DFT results

- α-cristobalite SiO2(101) with 4.9 single silanols per nm², band of the bend of CH bonded to two C and Hf (mixed with the C-C stretch of CH bonded to two C and Hf; the 3rd highest in wavenumber of 6 such; 4 modes per cell) at the reacting site after the step O-H* + HfCp2Cl2 → O-Hf(C5H5)2Cl* + HCl, 1.6 nm² cell: r2SCAN+rVV10 (remark: such values missed their lab check in r2SCAN+rVV10; the product may have lower forms) harmonic wavenumber (intensity-weighted mean) 1085 cm-1